At the RPBE on rescaled PBEsol geometries level, nickel disilicide (5 9 7) (fluorite structure, unreconstructed, terrace ending in a whole Si-Ni-Si layer, vicinal to (111), lowest-energy edge termination in PBEsol at midway chemical potentials, whose least coordinated atom is Si with 5 neighbours, stoichiometric) (remark: not checked against measurements) shows an E$_{surf}$ of 1.02 J/m2.